HSE06+D3 predicts that an ultrathin sheet of S$_{2}$Sb$_{2}$Te [R$\bar{3}$m] (layer count 3) has an EA of 4.8 eV.
r2SCAN gives Al$_{3}$CoTi$_{2}$ [P6$_{3}$/mmc] (remark: doubtful: it includes the strain energy of another functional's geometry) a formation energy of -0.5 eV per atom.
r2SCAN gives In3Ga2P5 [C2] a lattice parameter along the a axis of 12.74 Å, a lattice constant b of 5.728 Å and a c lattice constant of 9.019 Å.
HSE06 predicts that Zn$_\text{Cd}$ (site 1 of 5) in Cd$_{5}$SSe$_{4}$ [Cm] (1 out of 15) has a theoretical largest energy gap near the Fermi level of 1.623 eV and a theoretical HOMO-LUMO energy gap ΔE$_{HL}$ of 1.623 eV.
PBEsol gives La4Y2C3Se3 [C2/m] a bulk elastic modulus of 88 GPa.
optB88-vdW gives the (11-20) surface of Sc2SnN [R-3m] (8.2 Å film) a WF of 3.5 eV.
SevenNet-0 (machine-learned potential) gives Pb$_\text{Sb}$ in IrSbTe [P2$_{1}$3] (1 out of 8) an energy of substitution of 0.9 eV.
PBEsol predicts that CdCl$_{6}$IrRb [P312] has an average volume per atom of 29 Å³/atom.